| Formula | Symmetry | Case | Theory | Remark | Spin polarization near EF [%] | net magnetic moment of the simulation cell (spin only) [μ_B] |
|---|---|---|---|---|---|---|
| AuPd7 | Fm-3m, cubic | Co-on-Pd substitution (next to 2 Au and 10 Pd), 14.3% Co doping | rev-vdW-DF2 | doubtful | -42.86 | 4.014 |